At the r²SCAN level, Au on Hf's site in monoclinic HfO2 [P21/c] (charge -1, atom: O with 1 Au at 1.96 Å and 2 Hf at 2.03 to 2.19 Å, 2.0 Å from the defect) shows an O Bader charge q (ground state) of -1.11 e and a shift in the QTAIM atomic charge of O from its value in the defect-free crystal of 0.18 e.
According to r²SCAN+rVV10, fluorinated monoclinic ZrO2(001) carrying 7.5 μ-F per nm², after 3.7 HF per nm² have adsorbed (1.07 nm^2 surface supercell) (remark: from a provisional projection) has a mean ICOHP before surface modification of the Zr–F and Zr–O backbonds that stay unbroken (surface Zr that binds 1 of the added F atoms) of -4.61 eV and an average ICOHP of intact back bonds to F and O after modification, for surface Zr bonded to 1 added F of -3.76 eV.